{"compound": "splitting of adsorbed CO2 into adsorbed CO and one O adatom on the Si-terminated (112) face of tetragonal MoSi2 precovered with oxygen at an areal density of 7.3 atoms/nm²", "system": "1.24 nm² cell", "method": "r2SCAN+rVV10//rev-vdW-DF2", "remark": "the same calculation in rev-vdW-DF2 missed its lab check on clean surfaces' barriers; the surface itself rearranges; the layer rearranges into a lower form than its reference; the layer has a lower arrangement that the search missed; counts from the reactant's rearranged layer; the top may be too high, as its layer is in a higher form than the reactant's; may include a further rebuilding of the surface; only an estimate, as no saddle converged", "reaction barrier measured from the adsorbed reactant [eV]": 1.13, "reverse activation energy relative to the separately adsorbed products [eV]": 2.14}
{"compound": "CH3C(O)CHC(CH2)O* → CH3CCHC(CH2)O* + O* on the Si-terminated NiSi2(111) surface", "method": "rev-vdW-DF2", "remark": "not checked against measurements", "ΔE of reaction with adsorbates at infinite separation [eV]": -0.01}
{"compound": "gas-phase abstraction Ta((CH3)3CN)(N(CH3)2)3 + H → Ta((CH3)3CN)(CH3NCH2)(N(CH3)2)2 + H2", "method": "ωB97M-V//ωB97X-D3(BJ)", "remark": "this method missed its lab check on transition metals' reaction enthalpies", "ΔH_r(T = 298 K) [kJ/mol]": -58.1, "reaction free energy ΔG at 100 °C and 1 bar [kJ/mol]": -71.7, "reaction free energy ΔG at 200 °C and 1 bar [kJ/mol]": -75.5, "reaction free energy ΔG at 300 °C and 1 bar [kJ/mol]": -79.5, "reaction free energy ΔG at 400 °C and 1 bar [kJ/mol]": -83.5}
{"compound": "uncovered (110) face of tungsten", "system": "N atom (in C6H18N3Ti; bonded to 2 C and Ti, and to W of the surface; one of 2 alike) of the adsorbed product of the step Ti(NMe2)4 → Ti(NMe2)3* + NMe2*, coverage 0.88 per nm²", "method": "r2SCAN ΔSCF on r2SCAN+rVV10 geometries", "remark": "not checked against measurements; the product may have lower forms", "N 1s BE shift vs. N bonded to 2 C and Ti in Ti(NMe2)4(g) (adsorbate-free surface WF added) [eV]": 0.50, "initial-state part of the N 1s shift (relative to N bonded to 2 C and Ti in gaseous Ti(NMe2)4, after adding the adsorbate-free surface's work function) [eV]": 2.54, "final-state (screening) part of the N 1s shift (relative to N bonded to 2 C and Ti in gaseous Ti(NMe2)4, after adding the adsorbate-free surface's work function) [eV]": -2.04}
{"compound": "amorphous In-Ga oxide (In:Ga = 1:2)", "system": "O atom (neighbours Ga at 1.83 Å (which has 4 O), In at 2.07 Å (4 O), In at 2.13 Å (6 O)), defect-free, quenched sample 1", "method": "r2SCAN ΔSCF", "remark": "not checked against measurements; a learned potential made the glass", "O 1s core-level binding energy shift relative to the O average in the defect-free film [eV]": 0.30}
{"compound": "wurtzite aluminum nitride", "system": "carbon at an interstitial site (C(i)), charge +2, no free-carrier scattering, 1e20 defects/cm³, averaged over directions", "method": "r2SCAN + T-matrix and Boltzmann transport", "remark": "this method missed its lab check on dopants that give free carriers; the defect's scattering is probably a little low", "relative decrease in lattice thermal conductivity κ_L at room temperature [%]": 67, "increase in thermal resistivity at room temperature [m K/kW]": 6.0}
{"compound": "fluorinated bixbyite Y2O3(111), F areal density 3.1 × 10¹⁴ cm⁻²", "system": "ligand transfer F* + SiCl2(CH3)2 → Cl* + SiFCl(CH3)2, which hands Cl to a top Y atom (originally bonded to 3 O and 3 F), 1.94 nm² cell", "method": "r2SCAN+rVV10", "ZPE correction to the activation energy from the adsorbed state [eV]": -0.01, "ΔZPE‡ (separated reactants → TS) [eV]": -0.01, "ZPE correction to the adsorption energy before reaction [eV]": 0, "zero-point energy correction to the reaction energy, from separated reactants to separated products [eV]": 0.02}
{"compound": "uncovered (111) face of iridium", "system": "C atom (bonded to 2 H, C and Al, and to Ir of the surface) of intact adsorbed AlEt3, coverage 0.98 per nm²", "method": "RPBE ΔSCF on r2SCAN+rVV10 geometries", "remark": "its lab check passed, but had no case like this; partly dissociated, with a bond stretched by over 18%", "binding energy E_b of the carbon 1s level with respect to the Fermi energy after calibration to one experimental line [eV]": 284.03}
{"compound": "BaTiO3 perovskite", "system": "(001) film at +1% biaxial strain, space group Amm2, pseudocubic axes a ≤ b", "method": "LDA", "remark": "not checked against measurements; the cell is polar, so this may be a frozen ferroelectric's response", "ionic polarization calculated from formal charges [μC/cm²]": 20.9}
{"compound": "beta-silicon nitride", "system": "carbon at an interstitial site (C(i)), charge +3, Cs symmetry", "method": "r²SCAN", "average C–N bond length over 3 bonds to the defect C [Å]": 1.433, "total spin moment m_spin [Bohr magnetons]": 1}
{"compound": "the reaction cyclo[C(CH(CH2)(CH3))CHCHC(CH3)CHCH]* → cyclo[C(C(CH2)(CH3))CHCHC(CH3)CHCH]* + H* on Ru(10-15)", "method": "harmonic transition-state theory on RPBE//rev-vdW-DF2", "200 °C forward rate constant, log10(k/s⁻¹)": 7.0, "300 °C forward rate constant, log10(k/s⁻¹)": 8.0, "400 °C forward rate constant, log10(k/s⁻¹)": 8.7, "log10 of the reverse reaction rate per site in s⁻¹ at unit coverages and 300 °C": 3.1}
{"compound": "clean Si(001)-2x1", "system": "reaction SbH3(g) → SbH2* + H* (dissociative adsorption) at neighbouring atoms of two dimers in one row (bare Ge and bare Ge), 2.36 nm² cell", "method": "rev-vdW-DF2//r2SCAN+rVV10", "remark": "not checked against measurements", "E_rxn (product vs. separated reactants) [eV]": -1.45}
{"compound": "Pnma Rh2Si(010) roughened by 0.5 monolayer of its own atoms on random lattice sites", "system": "mean of 2 samples, 80 Å² surface cell", "method": "r2SCAN + Boltzmann transport", "remark": "this method missed its lab check on pure metals; a wider cell would probably scatter more", "surface diffuseness 1 − p (0 = fully specular)": 0.696, "dρ/d(1/t) per surface in the thick-film limit, averaged over transport directions [μΩ cm nm]": 16.35, "excess resistivity × film thickness per surface, thick-film limit, for current flow along [100] [μΩ cm nm]": 21.77, "excess resistivity × film thickness per surface, thick-film limit, for current flow along [001] [μΩ cm nm]": 10.93}
{"compound": "gas-phase dissociation Ni(acac)2 → Ni(acac) + acac", "system": "acac: acetylacetonato", "method": "B2GP-PLYP-D3(BJ)//ωB97X-D3(BJ)", "remark": "not checked against measurements; a ground state's spin is unsure", "bond cleavage energy at 0 K [eV]": 3.24}
{"compound": "individual Pb atom on a substrate-free, vacancy-free h-BN single layer", "system": "at the transition state for passing through", "method": "r2SCAN+rVV10", "deformation energy, E_def, of the 2D sheet [eV]": 12.62}
{"compound": "indium zinc oxide (amorphous, 1 In per 1 Zn)", "system": "In atom (neighbours O at 2.07, 2.14, 2.20 and 2.21 Å; H at 1.81 Å; nearest metal Zn at 2.94 Å; 1.81 Å from the defect) at interstitial H (charge -1; as H on metal; nearest metals In at 1.8 Å, Zn at 2.3 Å, Zn at 2.6 Å, Zn at 2.7 Å and In at 3.2 Å)", "method": "r2SCAN ΔSCF", "remark": "not checked against measurements; a learned potential made the glass; usually not the lowest form at this charge; without the cell's charged background, about 0.2 eV higher per unit of positive charge", "In 3d core-level binding energy shift relative to the In average in the defect-free film [eV]": -0.43}
{"compound": "atomic hydrogen occupying a subsurface interstice of the stepped Mo(321) facet", "system": "1.8 H atoms/nm², most stable site 2.15 to 4.3 Å deep", "method": "BEEF-vdW on rescaled rev-vdW-DF2 geometries", "remark": "the same calculation in rev-vdW-DF2 missed its lab check on pure metals", "reaction energy ΔE for 1/2 H2(g) → absorbed H (ΔE < 0 exothermic) [eV]": 0.71, "E − E(H on surface) [eV]": 1.36}
{"compound": "a-InGaZnO4 cooled at a rate of 270 × 10¹² K/s", "system": "O atom (bonded to 1 In and 3 Zn; 3.61 Å from the defect) at an O vacancy holding two H (charge +2; as one H on metal and a hydroxyl; the missing O was bonded to 2 In and 2 Zn; nearest metals Zn at 1.7 Å, Zn at 1.9 Å, In at 2.9 Å, In at 3.4 Å and Ga at 3.5 Å)", "method": "r²SCAN", "remark": "such values missed their lab check; a learned potential made the glass; includes a lasting rearrangement of the glass", "¹⁷O quadrupolar coupling constant C_Q [MHz]": -1.53, "asymmetry parameter of the nuclear quadrupole interaction": 0.89}
{"compound": "Sn adatom on a free-standing 1H-NbS2 monolayer containing a single top-layer S vacancy", "method": "rev-vdW-DF2", "remark": "not checked against measurements", "ΔE‡ for downward passage through the sheet, relative to the landing site on the upper face [eV]": 4.15, "activation energy for passing through the sheet from below, starting from the landing site [eV]": 4.07}
{"compound": "gas-phase reaction HfCl4 + Si(OH)(OSiH3)3 → Hf(OH)Cl3 + SiCl(OSiH3)3", "system": "second reactant: a molecular model of a lone silanol; surface modeled: silica", "method": "CCSD(T)//ωB97X-D3(BJ)", "remark": "not checked against measurements", "ΔH_r(T = 298 K) [kJ/mol]": 26.0}
{"compound": "isolated slab with 5 metal-atom layers built from bulk antipolar Pbca HfO2 in the (211) orientation", "system": "indexed on a 10.0 × 5.2 × 5.0 Å cell, with 8 H2O taken up on each face per 89 Å² cell", "method": "r2SCAN+rVV10", "remark": "not checked against measurements", "surface stress component parallel to the 7.25 Å lattice vector (positive = tensile) [N/m]": 0.76, "transverse surface stress (90° to the 7.25 Å cell axis, tensile > 0) [N/m]": 0.21, "magnitude of the surface stress f_xy (x along the 7.25 Å cell edge) [N/m]": 0.06}
{"compound": "rutile TiO2 with 2 Y for Ti and 1 O vacancy in 8 formula units", "system": "lowest arrangement found, (001) film at -2% biaxial strain, space group Imm2, the ideal rutile cell's axes a ≤ b, single domain at 0 K and fixed strain", "method": "PBEsol", "remark": "the same calculation in r2SCAN+rVV10 missed its lab check; undoped rutile TiO2 comes out much too soft", "directionally averaged static relative permittivity ε_r": 42.1, "through-thickness static relative permittivity": 57.7, "ε_s along a": 34.3, "static permittivity in the b direction": 34.3, "total (ionic + electronic) dielectric constant in the c direction": 57.7}
{"compound": "one Al atom on a substrate-free 1T-PtS2 single layer with an isolated S vacancy in the upper atomic plane of S", "system": "where it lands from above, in a periodic sheet of 47 atoms", "method": "HSE06+rVV10 on r2SCAN+rVV10 geometries", "energy of the highest occupied state referenced to the atom-side vacuum level [eV]": -6.04, "lowest unoccupied molecular orbital (LUMO) energy with respect to the vacuum on the atom's side of the sheet [eV]": -5.61}
{"compound": "F on O's site in amorphous Ga-Zn oxide (Ga:Zn = 1:5)", "system": "at an O site originally bonded to Ga at 1.87 Å, Zn at 2.02 Å, Zn at 2.03 Å, Zn at 2.12 Å", "method": "DD-PBE0", "remark": "a learned potential made the glass; not checked against measurements; one site in one model; the ion has left its site, so it's more like an interstitial near a neutral vacancy", "transition level (+/−) below E_c [eV]": 0.07}
{"compound": "bare Cu(111)", "system": "reaction Hf(OtBu)4 → Hf(OtBu)3* + OtBu* (Hf(OtBu)4 = tetrakis(tert-butoxo)hafnium) at a full inhibitor layer of acetylacetone (enol) (bound by Hacac → C5H7O2* + ½ H2; 2.7 per nm²), less one molecule per cell,, 1.48 nm² cell", "method": "rev-vdW-DF2//r2SCAN+rVV10", "remark": "not checked against measurements; a product has no bond to the surface, and might desorb; includes a rearrangement of the surface; the inhibitors move aside, over an unknown barrier", "ΔE_rxn (separated reactants → adsorbed products) [eV]": -1.67}
{"compound": "clean (-111)-oriented monoclinic ZrO2 surface", "system": "F atom (bonded to 2 Zr of the surface) of reacted SiF4 (split into F3Si (on O and Zr) and F (on Zr)), coverage 0.75 per nm²", "method": "r2SCAN on r2SCAN+rVV10 geometries", "remark": "other products may be lower", "Bader charge on F in the ground state [e]": -0.78, "Bader charge on F in the core-hole state, including the charge of the hole [e]": -0.03, "extra electrons in the adsorbate's Bader volumes with the core hole relative to the ground state (overestimate of charge transfer)": 0.23}
{"compound": "pair of neutral Sb and Ir atoms in vacuum", "system": "lowest electronic state found, classical scattering by the repulsive part of the potential, by centre-of-mass energy", "method": "scalar-relativistic PBE0", "remark": "not checked against measurements", "diffusion cross section at 100 eV [Å²]": 5.65, "diffusion cross section at 300 eV [Å²]": 3.75, "diffusion cross section at 1000 eV [Å²]": 2.16, "diffusion cross section at 3000 eV [Å²]": 1.22}
{"compound": "theta-alumina", "system": "aluminum vacancy (V(Al)), charge -1, spin 1, on the Al site with 4 O at a mean 1.77 Å, about C2h symmetry, nucleus: Al with 4 O at 1.73 to 1.80 Å, 3.2 Å from the atom with the most spin, mean of 2 alike", "method": "DD-PBE0 on HSE06 geometries", "remark": "the sign means little, as η is near 1", "quadrupole coupling constant C_Q(²⁷Al) [MHz]": -5.30}
{"compound": "aqueous conversion of [NbO(C3H2O4)(OH)(H2O)2] (distorted octahedral, singlet, ligand bound by 2 carboxyl O) to [NbO(C3H3O4)(OH)2(H2O)] (octahedral, singlet, ligand bound by 2 carboxyl O, protonated at carboxyl O)", "system": "balanced by liquid water; ligand, in any protonation state: malonate", "method": "LC-ωPBE-D3(BJ)/SMD//B3LYP-D4 with no outer waters", "remark": "not checked against measurements", "standard Gibbs free energy change at 25 °C [kJ/mol]": 2.0}
{"compound": "the reaction Rh(MeCp)(chd)* + O* → Rh(cyclo[CH2CHCHCHCHCH])(MeCp)* + OH* on Rh(211)", "system": "chd: 1,3-cyclohexadiene", "method": "optB88-vdW//rev-vdW-DF2", "remark": "this method puts whole depositions too far uphill; a bond is so stretched that an adsorbate may be little more than its pieces", "ΔE of reaction with adsorbates at infinite separation [eV]": -2.18}
{"compound": "single Se interstitial in the interior of a freestanding, 2% biaxially tensile-strained 2H-WSe2 monolayer", "method": "HSE06", "remark": "the same atoms are lower as another defect; such values missed their lab check", "donor level (+/0) above E_v [eV]": 0.59, "donor level (+/0) below E_c [eV]": 1.20, "vacuum-aligned ε(+1/0) [eV]": -4.97, "acceptor level (0/−) above E_v [eV]": 1.80, "acceptor level (0/−) below E_c [eV]": -0.01, "vacuum-aligned ε(0/-1) [eV]": -3.76}
{"compound": "pair of neutral B and P atoms in vacuum", "system": "lowest electronic state found, head-on collision, by centre-of-mass energy", "method": "scalar-relativistic ωB97M-V", "remark": "not checked against measurements", "distance of closest approach r_0 at E = 1000 eV [Å]": 0.2758, "distance of closest approach r_0 at E = 3000 eV [Å]": 0.1505}